Calculated properties

Hf2Na5F13 in C2/m; DFT-r2SCAN; electron DOS mass m_de: 0.66 m0; conduction band effective density of states N_c at 300 K: 1.4e+19 cm^-3; energy distance from the lowest conduction band to the next: 0.12 eV; effective mass of holes: 6.3 m0; m_dh*: 15 m0; valence band effective density of states N_v at 300 K: 1.5e+21 cm^-3